{"compound": "Rb2CaCl4", "space_group": "I4/mmm", "method": "HSE06 hybrid DFT", "calculated Eg^dir [eV]": 6.40}
{"compound": "Nb2Au3", "space_group": "I4/mmm, no. 139", "method": "r²SCAN+rVV10", "E_form [eV atom⁻¹]": -0.15}